Calculated properties

Calculations on a 3C-SiC crystal (F-43m) with 3.0×10²¹ arsenic atoms per cubic centimeter incorporated on 6.25% of its silicon sites (periodic neutral impurities, r2SCAN lattice of the undoped host, spin-orbit coupling neglected) with TASK on r2SCAN geometries (remark: the same calculation in HSE06 missed its lab check) yield an optical effective mass of the undoped host in the rigid-band approximation at the same electron concentration of 0.385 m_e and a bare plasma energy for the same number of electrons in the rigid bands of the undoped host of 3.29 eV.

With r2SCAN on r2SCAN+rVV10 geometries, we obtain for As-doped 2H-MoSe2 (P63/mmc, 6.25% of Se sites substituted, 2.0×10²¹ cm⁻³) (bulk layered material, ordered neutral dopants, lattice constants fixed at pristine r2SCAN+rVV10 values, SOC neglected) (remark: the same calculation in HSE06 missed its lab check; the sampled k-points may miss some valleys) a conductivity effective mass of the undoped host with an equal hole concentration in jellium of 1.07 m_e and a ħω_p (unscreened, undoped host with jellium background, equal hole density) of 1.61 eV.

With LAK on r2SCAN+rVV10 geometries, we obtain for 2H-MoS2 (space group P63/mmc) with As replacing 2.08% of the S atoms (7.7×10²⁰ cm⁻³) (bulk layered material, ordered neutral dopants, lattice constants fixed at pristine r2SCAN+rVV10 values, SOC neglected) (remark: the same calculation in HSE06 missed its lab check) a rigid-band m*_opt of the dopant-free host at matched hole concentration of 0.853 m_e and an unscreened plasmon energy of the undoped host at matched hole density in the rigid-band approximation (RBA) of 1.11 eV.

With TASK on r2SCAN geometries, we obtain for Si3Ge (P-4m2) with a substitutional As concentration of 2.5×10²⁰/cm³ (2.08% of Ge lattice sites) (ordered-alloy model without spin-orbit coupling, periodic arrangement of neutral dopant atoms, undoped bulk r2SCAN cell dimensions) (remark: the same calculation in HSE06 missed its lab check) an optical effective mass of the undoped host in the rigid-band approximation at the same electron concentration of 0.448 m_e and a bare plasma energy for the same number of electrons in the rigid bands of the undoped host of 0.880 eV.

With DFT (r2SCAN), we obtain for Si:In (Fd-3m, [In] = 7.7×10²⁰ cm⁻³, 1.56% of Si sites) (periodic neutral impurities, r2SCAN lattice of the undoped host, spin-orbit coupling neglected) (remark: the same calculation in HSE06 missed its lab check) a rigid-band m*_opt of the dopant-free host at matched hole concentration of 0.365 m_e and an unscreened plasmon energy of the undoped host at matched hole density in the rigid-band approximation (RBA) of 1.71 eV.

Calculations on 4H-SiC:N (P63mc, [N] = 1.0×10²¹ cm⁻³, 2.08% of C sites) (periodically repeated neutral dopants, k site coordinated by 4 Si, r2SCAN lattice constants of the pristine host, site symmetry 3m, no SOC) with TASK on r2SCAN geometries (remark: the same calculation in HSE06 missed its lab check; another form is close in energy, and other methods may prefer it) yield an optical effective mass of the undoped host in the rigid-band approximation at the same electron concentration of 0.416 m_e and a bare plasma energy for the same number of electrons in the rigid bands of the undoped host of 1.83 eV.

With TASK on r2SCAN geometries, we obtain for Si3Ge (P-4m2) with a substitutional Sb concentration of 2.5×10²⁰/cm³ (0.694% of Si lattice sites) (ordered alloy, periodic array of neutral dopants, site beside 2 Si and 2 Ge, at the undoped r2SCAN lattice, site symmetry mm2, no spin-orbit coupling) (remark: the same calculation in HSE06 missed its lab check; another form is close in energy, and other methods may prefer it; the sampled k-points may miss some valleys) an optical effective mass of the undoped host with the same number of electrons added in a jellium background of 0.446 m_e and an unscreened plasma frequency of the undoped host with the same number of electrons in a jellium background of 0.881 eV.

With TASK on r2SCAN+rVV10 geometries, we obtain for Nb-doped 2H-MoS2 (P63/mmc, 12.5% of Mo sites substituted, 2.3×10²¹ cm⁻³) (bulk layered material, ordered neutral dopants, lattice constants fixed at pristine r2SCAN+rVV10 values, SOC neglected) (remark: the same calculation in HSE06 missed its lab check) a conductivity effective mass of the undoped host with an equal hole concentration in jellium of 0.946 m_e and a ħω_p (unscreened, undoped host with jellium background, equal hole density) of 1.83 eV.

Calculations on Si3Ge:Al (P-4m2, 4.17% of Si sites, [Al] = 1.5×10²¹ cm⁻³) (ordered alloy, periodic array of neutral dopants, site beside 2 Si and 2 Ge, at the undoped r2SCAN lattice, site symmetry mm2, no spin-orbit coupling) with HSE06 on r2SCAN geometries (remark: this method missed its lab check; another form is close in energy, and other methods may prefer it) yield a rigid-band m*_opt of the dopant-free host at matched hole concentration of 0.375 m_e and an unscreened plasmon energy of the undoped host at matched hole density in the rigid-band approximation (RBA) of 2.36 eV.

Calculations on heavily aluminum-doped 4H-SiC (P6_3mc) with 0.781% silicon-site substitution (3.8×10²⁰ cm⁻³) (neutral dopants periodically arranged on hexagonal sites (4 C neighbors, symmetry 3m), undoped lattice constants from r2SCAN, SOC omitted) with DFT (r2SCAN) (remark: the same calculation in HSE06 missed its lab check; another form is close in energy, and other methods may prefer it) yield a rigid-band m*_opt of the dopant-free host at matched hole concentration of 1.19 m_e and an unscreened plasmon energy of the undoped host at matched hole density in the rigid-band approximation (RBA) of 0.663 eV.

Calculations on Sb-doped SiGe (F-43m, 2.2×10²⁰ cm⁻³, 0.926% of Si sites substituted) (ordered-alloy model without spin-orbit coupling, periodic arrangement of neutral dopant atoms, undoped bulk r2SCAN cell dimensions) with TASK on r2SCAN geometries (remark: the same calculation in HSE06 missed its lab check) yield an optical effective mass of the undoped host in the rigid-band approximation at the same electron concentration of 0.306 m_e and a bare plasma energy for the same number of electrons in the rigid bands of the undoped host of 0.988 eV.

Calculations on Nb-doped 2H-MoSe2 (P63/mmc, 12.5% of Mo sites substituted, 2.0×10²¹ cm⁻³) (bulk layered material, ordered neutral dopants, lattice constants fixed at pristine r2SCAN+rVV10 values, SOC neglected) with HSE06 on r2SCAN+rVV10 geometries (remark: this method missed its lab check; the sampled k-points may miss some valleys) yield a conductivity effective mass of the undoped host with an equal hole concentration in jellium of 0.940 m_e and a ħω_p (unscreened, undoped host with jellium background, equal hole density) of 1.72 eV.